- Sn(OH)$_3$-OGa(OH)$_2$(H$_2$O) cluster (model of an In-, Ga-, Zn- or Sn-based oxide such as IGZO or ITO) undergoing Sn-O bond cleavage by H$_3$PO$_4$ in aqueous solution, 3 further explicit waters, etchant at 1 mol/L, a path on which the metal first binds the new group: ωB97M-V/C-PCM//B3LYP-D4 (remark: this method missed its lab check; includes the metal's uptake of water; the metal may hold too few waters; forms with a further bridge, which can be much lower, were left out) Gibbs energy of the reactant complex relative to the separated reactants (25 °C) -70.0 kJ/mol, Gibbs energy of the first transition state relative to the separated reactants (Sn-O forms, 25 °C) -67.2 kJ/mol, Gibbs energy of the intermediate relative to the separated reactants (with the bond whole and a new group other than water on the metal, 25 °C) -130.3 kJ/mol, Gibbs energy of the second transition state relative to the separated reactants (Sn-O breaks and 2 H transfers, 25 °C) -36.7 kJ/mol, Gibbs energy of the product complex relative to the separated reactants (25 °C) -84.4 kJ/mol
- amorphous InGaZnO_x (In/Ga/Zn molar ratio 3/1/2), Zn atom (bonded to 4 O; 3.41 Å from the defect) at an O vacancy (charge +2; the missing O was bonded to 2 In, 1 Ga and 1 Zn; nearest metals In at 1.9 Å, Ga at 2.0 Å, In at 2.6 Å, In at 2.9 Å and Zn at 3.2 Å): r²SCAN (remark: such values missed their lab check; a learned potential made the glass; includes a lasting rearrangement of the glass) quadrupole coupling C_Q of ⁶⁷Zn -24.0 MHz, field-gradient asymmetry η 0.59
- Pd adatom/4H-SiC(0001):H (one H on each outermost Si): rev-vdW-DF2 (remark: the same calculation in r2SCAN+rVV10 missed its lab check on metal adatoms) adsorption energy from the free atom (negative if bound) -2.440 eV
- bare Ir(111), band of the in-plane vibration of H bonded to three Ir (the lower in wavenumber of 2 such; one mode per cell) at the reacting site before the step OMe* + H* → MeOH (earlier: MeOH dissociates at a bond to H), 1.0 nm² cell: GGA-PBEsol (remark: not checked against measurements) infrared intensity (per cell, field normal to the surface) 0.0 km/mol
- TiRu (Pm-3m), vacancy-mediated migration of tantalum, on Ti's site, paired with a vacancy of Ti: optB86b-vdW on r2SCAN geometries (remark: the same calculation in r2SCAN missed its lab check) activation energy of diffusion at a fixed vacancy concentration 3.15 eV
- corundum (Al$_2$O$_3$), interstitial iridium (Ir$_{i}$), charge -2, spin 1/2, about C1 symmetry, nucleus: Al with 4 O at 1.76 to 1.90 Å and 1 Ir at 2.25 Å, 2.25 Å from the atom with the most spin: HSE (remark: a lower, rearranged state exists; the isotropic part lacks core polarization) isotropic ²⁷Al hyperfine coupling a -6.76 MHz, axial ²⁷Al hyperfine coupling b (A∥ = a + 2b) 1.20 MHz
- bare monoclinic ZrO2(-111), surface Zr atom (bonded to 6 O, and to O of the adsorbate; 1.4 Å below the adsorbate-free surface's top heavy atom; one of 2 alike) beside intact adsorbed O3, coverage 0.75 per nm²: r2SCAN ΔSCF on r2SCAN+rVV10 geometries (remark: its lab check passed, but had no case like this; less sure for a transition metal in a compound) core-level Zr 3d5/2 binding-energy shift (relative to the substrate's own line) -0.03 eV, initial-state part of the Zr 3d5/2 shift (relative to the substrate's own line) -0.09 eV, final-state (screening) part of the Zr 3d5/2 shift (relative to the substrate's own line) 0.06 eV
- cuprite (Cu$_2$O), rhodium incorporated on the copper sublattice (Rh$_{Cu}$), with the pure elements as reservoirs: rev-vdW-DF2 with HSE06 band edges (remark: not checked against measurements) formation energy with Fermi level in mid gap 1.44 eV, most stable charge with Fermi level in mid gap 0.00 e
- MoO2(acac)2 adsorbed on Mo(321) precovered with 9.0 NH per nm², 1.67 nm² cell, acac: acetylacetonate: RPBE//rev-vdW-DF2 (remark: the same calculation in rev-vdW-DF2 missed its lab check on clean surfaces; the layer rearranges into a higher form than its reference, and a lower one may exist; the search may have missed a lower arrangement of the layer) adsorption energy (negative if bound) -0.70 eV
- SiH$_3$CH$_3$ on Cl-precovered (7.2 Cl/nm²) Ru/Si-terminated CsCl-type RuSi(110), 0.97 nm² cell: r2SCAN+rVV10//rev-vdW-DF2 (remark: the same calculation in rev-vdW-DF2 missed its lab check on clean surfaces; the layer rearranges into a higher form than its reference, and a lower one may exist; it may split as it lands) change in adsorption energy from the clean surface (positive if weaker) 0.80 eV
- Mn diffusion along the coincidence interface of Cu(111) with Al-terminated wurtzite AlN(0001), matched at 13:9 surface cells, rotated by 13.9°, AlN strained by -2.2% and -2.2%: GGA-PBEsol (remark: the same calculation in r2SCAN missed its lab check; an idealized interface) segregation energy from its most stable site in bulk Cu (negative if bound) -0.05 eV
- rutile TiO$_2$, cobalt incorporated on the titanium sublattice (Co$_{Ti}$), charge +2, spin 3/2, about Cs symmetry, nucleus: Co with 6 O at 1.81 to 1.91 Å, part of the defect, 1.83 Å from the atom with the most spin: r2SCAN on HSE06 geometries (remark: not checked against measurements; a lower, rearranged state exists) quadrupole coupling eQVzz/h of ⁵⁹Co 94.2 MHz
- ordered In$_{0.25}$Al$_{0.75}$As (P-43m), gadolinium incorporated on the indium sublattice (Gd$_{In}$), an ordered alloy, with the pure elements as reservoirs: rev-vdW-DF2 with HSE06 band edges (remark: the guest's 4f shell is frozen; not checked against measurements) formation energy with Fermi level in mid gap -0.50 eV, most stable charge with Fermi level in mid gap 0.00 e
- AlRu (Pm-3m), vacancy-mediated migration of palladium, starting from Pd on Al's site and a vacancy of Al, whose lowest pair has Pd moved to Ru's site: optB86b-vdW on r2SCAN geometries (remark: not checked against measurements; a structure wasn't relaxed in its final electronic state; a lower, disordered structure isn't counted; the vacancy wasn't relaxed in its final electronic state) solute-vacancy binding energy (positive if they attract) 0.41 eV
- bare Al(111) surface, F atom (in F4Mo; bonded to Mo, and to Al of the surface; one of 3 alike) of reacted MoF6 (split into F4Mo (on Al) and 2 × F (on Al)), coverage 0.91 per nm²: r2SCAN on r2SCAN+rVV10 geometries (remark: other products may be lower) Bader charge of F (ground state) -0.84 e, Bader charge of F (with the core hole, counting its charge) -0.10 e, adsorbate's gain of Bader electrons with the core hole (which overstates the charge transfer) 0.58, range of the initial-state F 1s shifts over the like atoms (highest less lowest) 0.11 eV
- β-Si3N4(0001) with 6.0 NH2 and 6.0 NH per nm², band of the Si-N stretch of NH2 bonded to Si (one mode per cell) at the reacting site after the step N-Hf(NH2)(NMe2)2* + NH3 → N-Hf(NH2)2(NMe2)* + HNMe2 (earlier: Hf(NMe2)4 binds at N-H and loses NMe2 as HNMe2, then NH3 replaces the grafted group's NMe2 with NH2, releasing HNMe2), 1.5 nm² cell: rev-vdW-DF2 (remark: not checked against measurements; the product may have lower forms) infrared intensity (per cell, field normal to the surface) 14 km/mol
- outward diffusion of B at the Si-terminated C49-TiSi2(021) surface, axes a < c < b, 1.2 B atoms/nm², from its most stable site 2.37 to 4.73 Å deep to that up to 2.37 Å deep: RPBE on rescaled rev-vdW-DF2 geometries (remark: not checked against measurements; the real surface would probably be partly covered by its own adatoms; a host atom moved far off its site; the saddle leads to a state with a displaced host atom) overall barrier (without zero-point energy) 1.16 eV
- BCl$_3$ on clean tetragonal SrTiO$_3$(001) with an outermost SrO layer, coverage 0.83 per nm², intact: r2SCAN+rVV10 (remark: not checked against measurements; the real surface's reconstruction is left out) adsorption energy (negative if bound) -4.19 eV
- baddeleyite-type HfO$_2$, tantalum incorporated on the hafnium sublattice paired with interstitial hydrogen (Ta$_{Hf}$–H$_{i}$), charge +1, spin 1/2, about C1 symmetry, nucleus: O with 1 H at 1.91 Å, 1 Ta at 2.06 Å and 2 Hf at 2.08 to 2.14 Å, 2.06 Å from the atom with the most spin: PBEsol on HSE06 geometries (remark: this charge is never the stable one) isotropic ¹⁷O hyperfine coupling a 4.11 MHz, axial ¹⁷O hyperfine coupling b (A∥ = a + 2b) -3.17 MHz, quadrupole coupling eQVzz/h of ¹⁷O -1.55 MHz, net spin on the atom (in its Voronoi cell) 0.040 electrons
- zinc blende GaAs (F-43m), interstitial iridium (Ir$_{i}$), charge +2, spin 1/2, about Cs symmetry, nucleus: Ga with 4 As at 2.44 to 2.47 Å, 4.1 Å from the atom with the most spin, mean of 2 alike: DD-PBE0 on HSE06 geometries net spin on the atom (in its Voronoi cell) 0.026 electrons
- *PH$_2$ → *PH + *H on the Co/Si-terminated CoSi$_2$(110) facet: rev-vdW-DF2 P-H distance in the transition state (breaking bond) 1.98 Å, magnitude of the transition state's imaginary frequency (rigid slab) 376 cm-1, net Bader charge on the adsorbate in the transition state -0.54 e, zero-point correction to the forward barrier -0.10 eV
- surface reaction SiH$_2$Cl$_2$(ads) → SiHCl$_2$(ads) + H(ads) on Ni/Si-terminated NiSi(111) initially covered with CO at 8.6 per nm², 1.16 nm² cell: harmonic transition-state theory on optB88-vdW//rev-vdW-DF2 (remark: the same calculation in rev-vdW-DF2 missed its lab check on clean surfaces' barriers; the surface itself rearranges; the barrier may be too high, as the path starts above the reactants' lowest state) log10 of the forward rate constant in s⁻¹ (200 °C) -3.9, log10 of the forward rate constant in s⁻¹ (300 °C) -1.2, log10 of the forward rate constant in s⁻¹ (400 °C) 0.7
- bare (110)-oriented rutile GeO$_2$ surface, etch step Br2(g) → Br (on 1 Ge) + Br (on 1 O) (Br2 breaking its Br-Br bond), 1.07 nm² cell: transition-state theory on rev-vdW-DF2//r2SCAN+rVV10 (remark: not checked against measurements; may be too low, as electrons may enter the slab's coarsely sampled conduction band; sensitive to the slab's thickness) log10 of the rate of crossing the barrier in s⁻¹ (from the gas at 1 Torr, per free site, 250 °C) -2.4, log10 of the rate of crossing the barrier in s⁻¹ (from the gas at 1 Torr, per free site, 600 °C) -0.7, log10 of the rate constant of crossing the barrier in s⁻¹ (from the adsorbed state, 25 °C) -5.9, log10 of the rate constant of crossing the barrier in s⁻¹ (from the adsorbed state, 250 °C) 1.8, log10 of the rate constant of crossing the barrier in s⁻¹ (from the adsorbed state, 600 °C) 5.9
- non-crystalline In-Zn oxide of metal composition In:Zn = 2:1, In atom (bonded to 6 O at 2.09 to 2.43 Å), defect-free, quenched sample 3: LAK on r2SCAN geometries (remark: such values missed their lab check, which had only other elements; a learned potential made the glass) quadrupole coupling C_Q of ¹¹⁵In 297 MHz